Calculated properties

Crystal	Symmetry	System	Functional	Surface energy γ [J/m²]
(110) AgYMg2 surface	F-43m	12.4 Å film	r²SCAN	1.0